First-principles data

NbV$_{4}$Ti (F$\bar{4}$3m); DFT (PBEsol); density 6.574 g/cm³; mean distance to the nearest neighbour 2.627 Å; lattice constant a 7.035 Å; mean distance from the Nb site to its 16 nearest neighbours 2.949 Å